1. potassium yttrium hafnium oxide (KYHf<sub>2</sub>O<sub>6</sub>) in Amm2: DFT (PBEsol) (remark: doubtful) conduction-band effective mass 1.26 m₀
2. CdLiAsO<sub>4</sub> in I-4: DFT (PBE) conduction-band effective mass 0.46 m₀
3. GaScAlInN4 in Cm: DFT (PBE) (remark: doubtful) conduction-band effective mass 0.21 m₀
4. lead strontium platinum oxide (PbSrPt<sub>2</sub>O<sub>6</sub>) in P-6m2: DFT (PBEsol) conduction-band effective mass 0.72 m₀